Calculated properties

pristine W(110), O atom (in CH3O; bonded to C, and to W of the surface) of reacted Si(nPr)(OMe)3 (split into C5H13O2Si (on W) and CH3O (on W)), at a coverage of 0.67/nm² / r²SCAN ΔSCF on r²SCAN+rVV10 geometries (remark: not checked against measurements; other products may be lower) / core-level O 1s binding-energy shift (relative to O bonded to C and Si in gaseous Si(nPr)(OMe)3, after adding the adsorbate-free surface's work function) -1.87 eV / initial-state part of the O 1s shift (relative to O bonded to C and Si in gaseous Si(nPr)(OMe)3, after adding the adsorbate-free surface's work function) 1.65 eV / final-state (screening) part of the O 1s shift (relative to O bonded to C and Si in gaseous Si(nPr)(OMe)3, after adding the adsorbate-free surface's work function) -3.52 eV